Simulation summary

- ordered Sn0.5Si0.5O2 (Cmmm): SevenNet-l3i5 (machine-learned potential) (remark: without LO-TO splitting) top optical phonon 800 cm-1
- NbRuB (P-62m): GGA-PBE density of states within about 0.2 eV of the Fermi level 0.647 states/eV per atom
- PbSe, sheet, -1% uniaxial strain in its plane, at right angles to a shortest lattice vector: GGA-PBEsol mean electron mass 0.11 m_e
- ordered Ga0.5Al0.5Sb (P3m1), [1-100] axis strained uniaxially by +0.5%: LDA mean transverse strain -0.119 %
- L10 PtNi (P4/mmm), external pressure of 16 GPa: WC density of states within about 0.2 eV of the Fermi level 1.771 states/eV per atom
- BaFe2ZrO6 (P4/mmm): r²SCAN (remark: doubtful) energy of formation -2.20 eV/atom
- MgZrBi2 (R-3m), [0001] axis strained uniaxially by -0.5%: MACE-MPA-0 (machine-learned potential) volume 27.5 Å³/atom
- Nb2S5 (I4/mmm): WC energy of formation -0.54 eV/atom
- PbSnBr2I2 (Pm): rev-vdW-DF2 (remark: doubtful) hole mass (harmonic mean over directions) 2.440 m_e
- ordered W0.5Mo0.5S2, ultrathin sheet, ε = +3.2% along the shortest lattice translation, zero transverse strain: GGA-PBEsol electron affinity 4.29 eV
- Cu2O (Pn-3m): GGA-PBE (remark: doubtful) bulk modulus 111 GPa; vs lab value: bulk modulus = 110 GPa (cuprite, low-temperature limit)
- ordered PtSn0.5Si0.5 (Pmn2_1), +2% biaxial strain parallel to (001), zero out-of-plane strain: r²SCAN mean distance to the nearest neighbour 2.550 Å, shortest distance from Pt to its first shell of neighbours 2.462 Å, longest distance from Pt to its first shell of neighbours 3.032 Å